Calculations on a (100) slab of AlIn2Sb3 in No. 119 (9.1 Å film) with PET-OMat-S (machine-learned potential) yield a surface energy σ of 0.4 J/m^2.
With LDA, we obtain for a (0001) slab of rh-indium sesquioxide (7.3 Å film) an electron affinity (EA) of 5.6 eV. In the lab, In2O3 (Ia-3) shows an electron affinity of 4.5 eV.
Calculations on NiFeMn in No. 47 with MACE-MPA-0 (machine-learned potential) yield a softest optical mode frequency at q = 0 (negative if unstable) of 92.86 cm-1.
Calculations on a neutral N vacancy in SD-Li2PNO2 (48-atom cell, from the pure elements) with SevenNet-l3i5 (machine-learned potential) yield a defect formation enthalpy ΔHf of 2.9 eV.